{"formula": "Mo2Hf3C2N3", "sg": "R3m", "case": "under an applied pressure of 5 GPa", "xc": "LDA", "density of states within about 0.2 eV of the Fermi level [states/eV per atom]": 0.388}
{"formula": "La-Y-Mg-Al compound LaYMgAl", "sg": "P4mm", "xc": "r2SCAN-L", "remark": "doubtful: the cell isn't fully relaxed", "density of states within about 0.2 eV of the Fermi level [states/eV per atom]": 0.722, "mean Fermi velocity [10⁵ m/s]": 2.414}